Computed values

In4PBi2Sb in I-4 was studied in PET-OMAD-S (machine-learned potential), where its G_Hill equals 17.74 GPa, its isotropic Young's modulus in the Voigt–Reuss–Hill (VRH) scheme equals 46.49 GPa, its elastic constant C11 equals 56.23 GPa, its elastic constant C12 equals 33.68 GPa, its elastic constant C13 equals 33.02 GPa and its elastic constant C33 equals 55.55 GPa.
rhombohedral BeHg3S2Te2 in R3m, no. 160 (on the lattice of BeCd3S2Te2) was studied in MACE-MPA-0 (machine-learned potential), where its G_Hill equals 12.92 GPa, its isotropic Young's modulus in the Voigt–Reuss–Hill (VRH) scheme equals 35.65 GPa, its elastic constant C11 equals 65.18 GPa, its elastic constant C12 equals 35.94 GPa, its elastic constant C13 equals 37.51 GPa and its elastic constant C33 equals 100.8 GPa.
cubic WCu7 in Fm-3m, no. 225 was studied in MACE-MPA-0 (machine-learned potential), where its G_Hill equals 45.64 GPa, its isotropic Young's modulus in the Voigt–Reuss–Hill (VRH) scheme equals 124.4 GPa, its elastic constant C11 equals 175.2 GPa, its elastic constant C12 equals 139.0 GPa, its elastic constant C44 equals 83.13 GPa and its Poisson's ratio νH in the Hill approximation equals 0.363.
Within SevenNet-l3i5 (machine-learned potential), monoclinic Ir3Si4 in C2/m, no. 12 is found to have a G_Hill of 50.56 GPa, an isotropic Young's modulus in the Voigt–Reuss–Hill (VRH) scheme of 138.9 GPa, a Poisson's ratio νH in the Hill approximation of 0.373, a longitudinal acoustic velocity (polycrystalline average) of 4.878 km s⁻¹, an isotropic aggregate VS of 2.193 km s⁻¹ and a Debye temperature ΘD from the average sound velocity of 295.0 K.
Within SevenNet-0 (machine-learned potential), Hf6Al2C in Fm-3m is found to have a G_Hill of 17.80 GPa, an isotropic Young's modulus in the Voigt–Reuss–Hill (VRH) scheme of 50.69 GPa, a Poisson's ratio νH in the Hill approximation of 0.424, a longitudinal acoustic velocity (polycrystalline average) of 3.484 km s⁻¹, an isotropic aggregate VS of 1.263 km s⁻¹ and a Debye temperature ΘD from the average sound velocity of 160.6 K.
rhombohedral HfWCSi in R3m, no. 160 was studied in MACE-MPA-0 (machine-learned potential), where its G_Hill equals 62.01 GPa, its isotropic Young's modulus in the Voigt–Reuss–Hill (VRH) scheme equals 162.0 GPa, its elastic constant C11 equals 276.7 GPa, its elastic constant C12 equals 104.6 GPa, its elastic constant C13 equals 88.63 GPa and its elastic constant C33 equals 175.4 GPa.
BaCaV2O7 in C2 was studied in PET-OMAD-S (machine-learned potential), where its G_Hill equals 21.14 GPa, its isotropic Young's modulus in the Voigt–Reuss–Hill (VRH) scheme equals 56.98 GPa, its Poisson's ratio νH in the Hill approximation equals 0.348, its longitudinal acoustic velocity (polycrystalline average) equals 4.963 km s⁻¹, its isotropic aggregate VS equals 2.397 km s⁻¹ and its Debye temperature ΘD from the average sound velocity equals 317.9 K.
Within DFT-r2SCAN, Ta4Mo2C3 in P3m1 (on the lattice of Ta4Cr2C3) is found to have a G_Hill of 184.6 GPa, an isotropic Young's modulus in the Voigt–Reuss–Hill (VRH) scheme of 473.9 GPa, an elastic constant C11 of 623.6 GPa, an elastic constant C12 of 207.9 GPa, an elastic constant C13 of 238.7 GPa and an elastic constant C33 of 669.0 GPa.
Within MACE-MPA-0 (machine-learned potential), trigonal Na2PdNiH6 in P-3m1, no. 164 is found to have a G_Hill of 16.64 GPa, an isotropic Young's modulus in the Voigt–Reuss–Hill (VRH) scheme of 43.90 GPa, an elastic constant C11 of 57.03 GPa, an elastic constant C12 of 19.64 GPa, an elastic constant C13 of 8.97 GPa and an elastic constant C33 of 226.5 GPa.
Within PET-OMat-S (machine-learned potential), tetragonal PdCoAu6 in I4/mmm, no. 139 is found to have a G_Hill of 21.92 GPa, an isotropic Young's modulus in the Voigt–Reuss–Hill (VRH) scheme of 62.42 GPa, an elastic constant C11 of 158.5 GPa, an elastic constant C12 of 123.8 GPa, an elastic constant C13 of 129.5 GPa and an elastic constant C33 of 149.9 GPa.
Within MACE-MPA-0 (machine-learned potential), orthorhombic SnGe3C in Imm2, no. 44 is found to have a G_Hill of 26.57 GPa, an isotropic Young's modulus in the Voigt–Reuss–Hill (VRH) scheme of 70.44 GPa, a Poisson's ratio νH in the Hill approximation of 0.326, a longitudinal acoustic velocity (polycrystalline average) of 4.125 km s⁻¹, an isotropic aggregate VS of 2.098 km s⁻¹ and a Debye temperature ΘD from the average sound velocity of 261.5 K.
trigonal Pb7Sn2 in P-31m, no. 162 was studied in MACE-MPA-0 (machine-learned potential), where its G_Hill equals 9.57 GPa, its isotropic Young's modulus in the Voigt–Reuss–Hill (VRH) scheme equals 26.70 GPa, its elastic constant C11 equals 57.83 GPa, its elastic constant C12 equals 35.80 GPa, its elastic constant C13 equals 32.95 GPa and its elastic constant C33 equals 61.38 GPa.
Sr2HfO4 in I4/mmm (at 15 GPa) was studied in DFT-r2SCAN, where its G_Hill equals 92.34 GPa, its isotropic Young's modulus in the Voigt–Reuss–Hill (VRH) scheme equals 240.0 GPa, its elastic constant C11 equals 409.5 GPa, its elastic constant C12 equals 82.85 GPa and its elastic constant C13 equals 112.4 GPa.
tetragonal Pb2CaNP in P4/mmm, no. 123 was studied in PET-OMat-S (machine-learned potential), where its G_Hill equals 19.74 GPa, its isotropic Young's modulus in the Voigt–Reuss–Hill (VRH) scheme equals 53.21 GPa, its elastic constant C11 equals 83.16 GPa, its elastic constant C12 equals 47.66 GPa, its elastic constant C13 equals 37.19 GPa and its elastic constant C33 equals 117.1 GPa.
Sr2Rh2Ru in Immm was studied in PET-OMat-S (machine-learned potential), where its G_Hill equals 27.50 GPa, its isotropic Young's modulus in the Voigt–Reuss–Hill (VRH) scheme equals 73.43 GPa, its Poisson's ratio νH in the Hill approximation equals 0.335, its longitudinal acoustic velocity (polycrystalline average) equals 3.972 km s⁻¹, its isotropic aggregate VS equals 1.977 km s⁻¹ and its Debye temperature ΘD from the average sound velocity equals 233.1 K.
Within PET-OMAD-S (machine-learned potential), trigonal HfTiAsSb in P3m1, no. 156 (P3m1 order with 38% unlike pairs) is found to have a G_Hill of 53.85 GPa, an isotropic Young's modulus in the Voigt–Reuss–Hill (VRH) scheme of 139.2 GPa, a Γ-point frequency of the computational cell's topmost phonon branch of 291.6 cm⁻¹, an energy difference ΔE with respect to the P63mc ordered configuration of -116.9 meV/atom, a Poisson's ratio νH in the Hill approximation of 0.292 and a longitudinal acoustic velocity (polycrystalline average) of 4.563 km s⁻¹.